| Formula | System | Method | Remark | log₁₀ of the uptake-rate ratio of TiN(100) to Si$_{3}$N$_{4}$ at 150 °C | log₁₀ of the uptake-rate ratio of TiN(100) to Si$_{3}$N$_{4}$ at 250 °C | log₁₀ of the uptake-rate ratio of TiN(100) to Si$_{3}$N$_{4}$ at 350 °C |
|---|---|---|---|---|---|---|
| bare TiN(100) surface relative to an amorphous Si$_{3}$N$_{4}$ surface with NH$_{2}$ and NH densities of 4.3 and 4.3 nm⁻² | initial uptake of bis(ethylcyclopentadienyl)ruthenium after the inhibitor pyridine (100 Pa; a layer with a one-molecule gap in each cell wherever it stays), precursor supplied at 10 Pa | transition-state theory on optB88-vdW//r2SCAN+rVV10 (no better than guessing on published processes) | r2SCAN+rVV10 missed its lab check on sticking probabilities; first steps on ideal surfaces, not a film's selectivity; one patch of a glass that a learned potential made; the slab has a lower form; this approach missed its lab check on selectivity; uptake on Si3N4 is rough; uptake on TiN(100) may be too low | -45.1 | -36.4 | -30.5 |